Calculated properties

Crystal & Space group & Case & Theory & Remark & Result \\
\hline
sapphire (Al2O3) & - & Al_i, charge 0, spin 1/2, about C3 symmetry, nucleus: Al with 3 O at 1.80 Å and 1 Al at 2.24 Å, part of the defect, 2.42 Å from the atom with the most spin & HSE & the state is in doubt & quadrupole coupling constant C_Q(²⁷Al) -24.9 MHz; electric field gradient asymmetry parameter 0.00; spin-up minus spin-down electron count in the atom's Voronoi cell 0.306 electrons; site-projected net spin of s character (PAW sphere) 0.043 electrons; N_p↑ − N_p↓ in the atom's PAW sphere 0.104 electrons; atomic d spin population ρ_d (PAW sphere) 0.028 electrons \\
wurtzite AlN & P63mc & Ge on N's site, charge +2, spin 3/2, about C3v symmetry, nucleus: Al with 4 N at 1.86 to 2.11 Å, 1 Ge at 2.44 Å and 3 Al at 2.61 Å, 2.44 Å from the atom with the most spin & PBEsol on HSE06 geometries & - & quadrupole coupling constant C_Q(²⁷Al) 12.1 MHz; spin-up minus spin-down electron count in the atom's Voronoi cell 0.074 electrons \\